- HfPdGa(11-21) (P-62m): r2SCAN surface energy 1.7 J/m²
- Ti₂Ta₂In(001) (I4/mmm): r2SCAN surface energy 1.6 J/m²
- CaCu₂Ge₂(103) (I4/mmm): r2SCAN surface energy 0.9 J/m²
- MgCd₄S₅(132) (I-4): r2SCAN+rVV10 surface energy 0.6 J/m²
- Sc₃Tl(100) (Pm-3m): r2SCAN surface energy 1.2 J/m²
- Y5InTe4 (Immm), (010) surface: r2SCAN+rVV10 surface energy 0.6 J/m²
- Zn₃Te₂Se(010) (Cc): r2SCAN+rVV10 surface energy 0.5 J/m²
- HfPdGa₂(110) (Pnma): r2SCAN surface energy 1.6 J/m²
- Ag16Cu8PdO4(PO4)7 (P1), (10-1) surface: r2SCAN (remark: perhaps lowered by a distortion) surface energy 0.4 J/m²
- BeZnSn₂As₄(102) (I-4): r2SCAN+rVV10 surface energy 0.9 J/m²
- CuGeSiP3 (Cm), (100) surface: LDA surface energy 1.1 J/m²
- CS₂(011) (Cmce): r2SCAN+rVV10 surface energy 0.1 J/m²
- Zr₂CdAl(111) (P4/mmm): r2SCAN surface energy 1.6 J/m²
- NaCuSe2 (P21/c), (001) surface: r2SCAN surface energy 0.2 J/m²
- LuSnO(102) (P4/nmm): r2SCAN surface energy 0.9 J/m²
- Bi₂GeTe₄(0001) (R-3m): r2SCAN+rVV10 surface energy 0.1 J/m²
- Zn4Si2O7(OH)2·H2O (Imm2), (101) surface: r2SCAN surface energy 0.7 J/m²
- HfNiSi(101) (Pnma), non-spin-polarized: r2SCAN surface energy 2.3 J/m²
- InGe₂Sb(101) (I-42d): PBEsol surface energy 0.6 J/m²
- CdSb₄Te₇(10-14) (P-3m1): r2SCAN+rVV10 surface energy 0.4 J/m²
- BaIrSi (P4/nmm), (001) surface: r2SCAN+rVV10 surface energy 0.3 J/m²
- Na₂PtH₂F₈(021) (C2/m): r2SCAN surface energy 0.3 J/m²
- ScAl7N8 (Cm), (010) surface: r2SCAN surface energy 3.2 J/m²
- Ta₂CrB₂(201) (P4/mbm), non-spin-polarized: r2SCAN surface energy 3.5 J/m²